Calculated properties

According to HSE06 ΔSCF on r²SCAN+rVV10 geometries, a Hf atom (bonded to 4 N and C, and to 2 O of the surface) of intact adsorbed Hf(NEtMe)4 on hydroxylated m-HfO2(-111) with terminal and bridging OH coverages of 2.3 and 2.3 nm⁻² (coverage = 0.76/nm2) (remark: not checked against measurements; less sure for a transition metal in a compound) has a Hf 4f7/2 core-level shift (CLS) referenced to Hf coordinated by 4 N in the free Hf(NEtMe)4 molecule of 0.80 eV.